Within AM05, Li(Sc) in B1 scandium monoselenide (1 in every 16 substituted) is found to have a density of states within about 0.4 eV of the Fermi level of 0.579 states/eV per atom.

Within PBEsol+SOC, MnCo4Ni2 (Cm) is found to have a density of states within about 0.4 eV of the Fermi level of 1.372 states/eV per atom, a largest spin moment on one atom of 1.638 μB and a largest orbital moment on one atom, in size of 0.070 μB.

Ti₂NbSn (P4₂/mmc, No. 131) was studied in OFR2, where its density of states within about 0.4 eV of the Fermi level equals 1.373 states/eV per atom.

Ca(Sr) (15-fold site) in Sr₃PtSn₃ (P1̄, No. 2) (1 in every 12 substituted) was studied in DFT (PBEsol), where its density of states within about 0.4 eV of the Fermi level equals 0.436 states/eV per atom.

Bi(Si) (6-fold site) in Yb₃Cu₄Si₄ (C2/m, No. 12) (1 in every 12 substituted) was studied in r2SCAN meta-GGA (remark: doubtful: two programs disagree under PBEsol), where its density of states within about 0.4 eV of the Fermi level equals 3.379 states/eV per atom.

Co4Zn4Sn2SiGe (Imm2) was studied in DFT (PBEsol), where its density of states within about 0.4 eV of the Fermi level equals 0.596 states/eV per atom and its energy of mixing from Co2Zn2SnSi and Co2Zn2SnGe in the Amm2 structure equals 0.727 meV/atom.

Within HSE12, BaMg₂Au₂ (I4/mmm, No. 139) is found to have a density of states within about 0.4 eV of the Fermi level of 0.410 states/eV per atom.

Within r2SCAN+SOC, La₈RhGe₅ (I4̄, No. 82) is found to have a density of states within about 0.4 eV of the Fermi level of 0.485 states/eV per atom.

Va(S)⁰ in VPdS₂ (P6̄m2, No. 187) (simulation box of 36 atoms) was studied in TASK, where its density of states within about 0.4 eV of the Fermi level equals 0.587 states/eV per atom.

Within TM, v(Nb)⁰ (site 2 of 4) in Nb₁₅Ru (Pm3̄m, No. 221) (simulation box of 32 atoms) is found to have a density of states within about 0.4 eV of the Fermi level of 1.140 states/eV per atom.

La(Ba) in Ba₂WInO₆ (Fm3̄m, No. 225) (1 in every 8 substituted) was studied in DFT-LDA (remark: doubtful: the average over energy may be far from the value at the Fermi level itself, and can even change the other way), where its density of states within about 0.4 eV of the Fermi level equals 0.581 states/eV per atom.

Within HSE06 hybrid DFT, v(Al)⁰ in Zr₃CoPtNiAl₃ (P3, No. 143) (simulation box of 27 atoms) (remark: doubtful: the average over energy may be far from the value at the Fermi level itself, and can even change the other way) is found to have a density of states within about 0.4 eV of the Fermi level of 0.391 states/eV per atom.

Pb(Bi) in Cu₄Sn₃Bi (Pmm2, No. 25) (1 in every 4 substituted) was studied in HSEsol, where its density of states within about 0.4 eV of the Fermi level equals 0.296 states/eV per atom.

HfTa₅C₆ (P3̄m1, No. 164) was studied in MS1, where its density of states within about 0.4 eV of the Fermi level equals 0.288 states/eV per atom.

Within rev-vdW-DF2, a vanadium-on-Mo substitution (next to 8 W) in TaW₃Mo₄ (Pmmm, No. 47) (1 in every 16 substituted) is found to have a density of states within about 0.4 eV of the Fermi level of 0.480 states/eV per atom.

Pt3Pb7 (Im-3m) was studied in DFT-LDA, where its density of states within about 0.4 eV of the Fermi level equals 0.500 states/eV per atom.